First-principles data

TASK run on Ge vacancy near the pseudomorphic Si0.5Ge0.5/Si(001) interface, 4.9 Å into the Si0.5Ge0.5 from interface 1, at a site bonded to 2 Ge + 2 Si (remark: one site in one model; shallow levels aren't counted) finished: stable charge state at the VBM of Si0.5Ge0.5 = 0.00 e, stable charge q at the Si0.5Ge0.5 conduction-band edge Fermi level position = -2 e